Simulation summary

Within DFT (r2SCAN), Co2IrGa (F-43m) is found to have a gallium 4p occupation number per atom of 2.6 and an occupied Ga 4p band center relative to the Fermi level of -4.52 eV.
CaLa3Y2Te6 (C2/m) was studied in r2SCAN+rVV10, where its tellurium 5p occupation number per atom equals 4.6 and its occupied Te 5p band center relative to the Fermi level equals -4.19 eV.